[optB86b-vdW] BiScS3 (space group P21/m, no. 11), (100) slab, film 6.1 angstroms in thickness: electron affinity χ = 4.49 eV
[DFT-PBEsol] In2SbBi (space group I-42d, no. 122), (110) slab, film 9.4 angstroms in thickness: electron affinity χ = 3.89 eV
[DFT-HSE06] Pt3Mo (space group I4/mmm, no. 139), (100) slab, film 7.7 angstroms in thickness (remark: doubtful: it includes the strain energy of another functional's geometry): γ_surf = 2.45 J/m^2
[SOGGA11] CoHfSi (space group Pnma, no. 62), Co-site Bi, 1 of 8 replaced: energy of substitution = 3.60 eV
[evGW@r2SCAN] ordered Ga0.8Al0.2As0.2Sb0.8 (space group Cm, no. 8): computed widest band gap in the vicinity of the Fermi level = 1.008 eV, computed gap between the highest occupied and lowest unoccupied levels = 1.008 eV
[TASK] LuO2 (space group C2/m, no. 12), (010) slab, film 3.6 angstroms in thickness: computed direct band gap = 4.418 eV
[DFT-HSE06] ordered In0.25Ga0.75P0.75Sb0.25 (space group Pm, no. 6): computed energy band gap = 0.61 eV
[DFT-HSE06] GaZrSe (space group P4/nmm, no. 129), (100) slab, film 7.3 angstroms in thickness (remark: doubtful: it includes the strain energy of another functional's geometry): γ_surf = 1.37 J/m^2
[r2SCAN+rVV10] Ag2PbSnCl6 (space group R3), neutral Cl vacancy (site 1 of 2), 30-atom cell: total spin magnetic moment of the cell = 1 μ_B, highest spin magnetic moment among all atomic sites = 0.105 μ_B
[HISS] Cd2MgSTe2 (space group Imm2, no. 44): computed direct band gap = 2.234 eV
[WC] MgH4O2I2 (space group C2/m), Se substituting for I, 1 in 6: computed widest band gap in the vicinity of the Fermi level = 3.504 eV, computed gap between the highest occupied and lowest unoccupied levels = 0.221 eV
[DFT-PBEsol] Y6BS5 (space group C2/m, no. 12), (100) slab, film 9.4 angstroms in thickness: computed energy band gap = 0.00 eV
[DFT-r2SCAN] Bi2OS2 (space group Cmc21): length of lattice vector a = 3.924 Å, unit-cell edge length b = 15.40 Å, lattice parameter c = 7.521 Å
[vdW-DF3-opt1] D024 Pt3Ti (space group P63/mmc, no. 194): density of electronic states g(E) within roughly 0.4 eV on either side of the Fermi level = 0.557 states/eV per atom
[MACE-MPA-0 (machine-learned potential)] AgPt4 (space group I4/m, no. 87): B_0 = 198 GPa
[DFT-HSE06] PtSnS2Se2, neutral antisite S on the Se sublattice (next to 1 Pt and 2 Sn) in a sheet, supercell of 36 atoms: computed widest band gap in the vicinity of the Fermi level = 1.784 eV, computed gap between the highest occupied and lowest unoccupied levels = 1.784 eV
[MACE-MPA-0 (machine-learned potential)] ZrSn3O8 (space group Immm): heat of formation = -2.21 eV/atom
[r2SCAN+SOC] Hf2As (space group P-62m), (10-10) surface, 6.2 Å film: density of electronic states g(E) within roughly 0.2 eV on either side of the Fermi level = 0.721 states/eV per atom
[DFT-r2SCAN] C14 Ir2Mg, (10-10) slab, film 4.5 angstroms in thickness: mean NN distance = 2.598 Å, film thickness measured between the outermost atomic centers = 3.016 Å, separation of the closest pair of atoms = 2.395 Å
[PET-MAD-S 1.6 (machine-learned potential)] NbRhO4 (space group I41md, no. 109), (100) slab, film 10.1 angstroms in thickness: γ_surf = 1.14 J/m^2
[DFT-r2SCAN] AlInPd2Ba (space group P4/nmm, no. 129), (100) slab, film 9.1 angstroms in thickness: work function φ = 3.29 eV
[DFT-HSE06] Al6P3AsSb2 (space group P3m1), neutral P-on-As antisite, 48-atom cell: computed widest band gap in the vicinity of the Fermi level = 0.792 eV, computed gap between the highest occupied and lowest unoccupied levels = 0.792 eV
[DFT-HSE06] HfTiSb (space group P4/nmm), neutral Hf-on-Sb antisite, 24-atom cell, from the pure elements (remark: doubtful: it includes the strain energy of another functional's geometry): energy of formation = 4.25 eV
[optB88-vdW] Al4N3P (space group P3m1, no. 156), neutral antisite P on the Al sublattice (site 4 of 4), 32-atom cell, chemical potentials of the pure elements (remark: doubtful: it includes the strain energy of another functional's geometry): energy of formation = 0.83 eV
[rev-vdW-DF2] Ni2Pt3Co (space group C2/m, no. 12), (100) slab, film 19.4 angstroms in thickness: density of electronic states g(E) within roughly 0.2 eV on either side of the Fermi level = 1.405 states/eV per atom, spin polarisation in the vicinity of the Fermi level = -60.72 %, highest spin magnetic moment among all atomic sites = 1.935 μ_B
[DFT-r2SCAN] La2Pd3ZnGe4 (space group P-4m2), neutral Pd vacancy (4-fold site), 30-atom cell: mean outward NN displacement Δr around the defect = 0.052 Å, maximum host-atom displacement = 0.092 Å
[DFT-HSE06] NbTiZr2N4 (space group P4mm, no. 99), (110) slab, film 6.7 angstroms in thickness: computed energy band gap = 0.00 eV
[PET-OMat-S (machine-learned potential)] AlIn6P6Sb (space group R3m, no. 160), neutral vacancy on the P sublattice (site 1 of 6), 42-atom cell, chemical potentials of the pure elements: energy of formation = 2.13 eV
[DFT-r2SCAN] monocalcium aluminate (space group P21/m, no. 11), Ca-site Ce, 1 of 4 replaced: computed widest band gap in the vicinity of the Fermi level = 4.569 eV, computed gap between the highest occupied and lowest unoccupied levels = 0.185 eV
[DFT-PBEsol] GaTi3 (space group Pmmn, no. 59), (100) slab, film 4.6 angstroms in thickness: computed energy band gap = 0.00 eV
[N12-SX] Cs2SnZn2Te4 (space group C2/m), (010) surface, 4.5 Å film: electron affinity χ = 2.37 eV
[DFT (LDA)] rock-salt SnSe (space group Fm-3m): computed gap between the highest occupied and lowest unoccupied levels = 0.086 eV